Simulation summary

Task: estimate the r²SCAN+rVV10 result for the reaction La-O + HCl → La-Cl + H-O of one molecule with one La-O bond in a-La₂O₃ (at one 2.82 Å bond picked as typical, with the attacked La bonded to 6 O, and the leaving O to 5 La at angles of 81°, 85°, 93° and 175° to the bond, before the molecule comes) (remark: a learned potential made the glass).
Answer: Bader charge of the attacked La 2.00 e and Bader charge of the leaving O -1.39 e